Calculated properties

Th$_3$OsSe$_2$ (space group C2/m) | r²SCAN | bulk modulus B$_0$ 74 GPa
Mn$_3$Pt$_{12}$Ga (space group Im-3m) | r²SCAN | bulk modulus B$_0$ 227 GPa